First-principles data

FeMg2O4 in #141, Mn_{Mg} defect, sublattice concentration 1/8 by DFT-LDA -> density of states within about 0.4 eV of the Fermi level 0.307 states/eV per atom, spin polarisation near the Fermi level 99.75 %, net spin moment of the cell 21 μB, largest spin moment on one atom 3.850 μB
Fe3N2 in #62 by r2SCAN meta-GGA -> density of states within about 0.4 eV of the Fermi level 0.551 states/eV per atom, spin polarisation near the Fermi level -19.67 %, largest spin moment on one atom 3.065 μB
PtPdCo3Fe2 in #8 by GGA-PBEsol -> density of states within about 0.4 eV of the Fermi level 1.091 states/eV per atom, spin polarisation near the Fermi level -49.00 %, shear modulus (Hill average) 84.21 GPa, Young's modulus (Hill average) 224.4 GPa, highest zone-centre vibration of the computed cell 257.5 cm⁻¹, largest spin moment on one atom 2.721 μB
Cu5Mg in #191, Mn_{Mg} defect, sublattice concentration 1/6 by GGA-PBEsol -> density of states within about 0.4 eV of the Fermi level 0.357 states/eV per atom, spin polarisation near the Fermi level -8.27 %, net spin moment of the cell 4.285 μB, largest spin moment on one atom 4.167 μB